We ran DFT-HSE06 on interstitial H in amorphous In-Zn oxide (In:Zn = 1:5) (Fermi level at the conduction band minimum, against ½H2) (remark: a learned potential made the glass; the activation energy is too high, to judge by measurements) and found that its standard deviation among samples of the sum E_f(most stable site) + long-range Em, charge +1 is 0.10 eV.